Computed values

1. polar o-phase (Pca21) ZrO2 (001) film with 6 layers of metal ions and vacuum on both sides, polar direction c, O → 2 F exchanges at a density of 1 per 27 Å² per surface, face signs follow the as-cut polarization: r2SCAN+rVV10 (remark: not checked against measurements; the film left that phase as it relaxed, and what it became depends on the search) mean M–(μ_2-F) bond distance on the face with positive bound charge 2.14 Å, average q_Bader of F bound to 2 cations (P+ face) -0.77 e, mean M–(μ_2-O) bond distance on the face with positive bound charge 1.95 Å, average q_Bader of O bound to 2 cations (P+ face) -1.17 e, mean M–(μ_3-O) bond distance on the face with positive bound charge 2.11 Å, average q_Bader of O bound to 3 cations (P+ face) -1.32 e
2. polar o-phase (Pca21) Hf0.5Zr0.5O2 (001) film with 2 layers of metal ions and vacuum on both sides, 1 × (F⁻ adsorbate on the positive side, substitutional F at an O site on the negative side) per 26 Å² cell, Hf and Zr occupying alternate planes, polar along c: r2SCAN+rVV10 (remark: not checked against measurements; it may have no barrier to the lower form; only metastable) average metal–fluorine bond distance for F bonded to 2 cations at the negatively poled surface 2.11 Å, mean Bader charge on F atoms coordinated to 2 cations on the negatively poled surface -0.75 e, average metal–oxygen bond distance for O bonded to 2 cations at the negatively poled surface 1.98 Å, mean Bader charge on O atoms coordinated to 2 cations on the negatively poled surface -1.19 e, average metal–oxygen bond distance for O bonded to 3 cations at the negatively poled surface 2.13 Å, mean Bader charge on O atoms coordinated to 3 cations on the negatively poled surface -1.33 e
3. vacuum-separated HfO2 (001) slab containing 6 cation planes and constructed from the tetragonal structure (space group P42/nmc), 2 adsorbed HF per face per 25 Å² surface unit cell, indices based on a 3.6 × 3.6 × 5.2 Å unit cell: r2SCAN+rVV10 (remark: not checked against measurements; it may have no barrier to the lower form; only metastable) mean bond length of surface fluorine with 2 cation neighbours 2.11 Å, mean net Bader charge of surface F coordinated to 2 metal atoms -0.77 e, mean bond length of surface oxygen with 2 cation neighbours 1.98 Å, mean net Bader charge of surface O coordinated to 2 metal atoms -1.23 e, mean cation–OH bond distance for 2-fold coordinated OH at the surface 2.12 Å, mean Bader charge of surface μ_2-OH -0.64 e